compound  symmetry  functional  Wulff-shape surface energy Σγ_hkl A_hkl/ΣA_hkl [J m-2]  proportion of the equilibrium particle surface occupied by the dominant facet type [%]  flatness of the Wulff construction  equilibrium crystal shape (ECS) elongation  Wulff crystal sphericity  energy of formation of a 5 nm nanocrystal [eV atom⁻¹]
Ba2WRe2O12  P-1  r2SCAN  0.23  52  2.16  1.06  0.79  -2.376
Sc₃N₂H₂  R3̄m, No. 166  r2SCAN  0.97  59  1.97  1  0.78  -1.470